Calculated properties

At the level of a mean-field microkinetic model on rev-vdW-DF2 (worse than guessing on published processes), thermal ALD of HfSi on Si-terminated HfSi(210) (axes b < c < a) from HfCp2Cl2, then Si2H6 (doses: 10 Pa for 2 s then 100 Pa for 10 s, with 5 s purges) (remark: this model missed its lab check; the model has no sink for the precursor's carbon, so any that stays limits growth; no growth of HfSi, with solid SiC favoured; that may be false, as this functional puts deposition too far uphill) shows a net Hf growth per cycle at 400 °C of 0.00 atoms/nm² and a net Si growth per cycle at 400 °C of 0.00 atoms/nm².
According to a mean-field microkinetic model on r2SCAN+rVV10//rev-vdW-DF2 (worse than guessing on published processes), thermal ALD of HfN on Hf/N-terminated HfN(100) from HfI4, then N2H4 (doses: 10 Pa for 2 s then 100 Pa for 10 s, with 5 s purges) (remark: this model missed its lab check; the model lacks some of a nitride's states, so a lack of growth may be false; saturation is unsure, as dense layers rebuild the surface; no growth of HfN; that may be false, as this functional puts deposition too far uphill) has a net Hf growth per cycle at 100 °C of 0.00 atoms/nm², a net N growth per cycle at 100 °C of 0.00 atoms/nm², a net Hf growth per cycle at 200 °C of 0.00 atoms/nm², a net N growth per cycle at 200 °C of 0.00 atoms/nm², a net Hf growth per cycle at 300 °C of 0.00 atoms/nm² and a net N growth per cycle at 300 °C of 0.00 atoms/nm².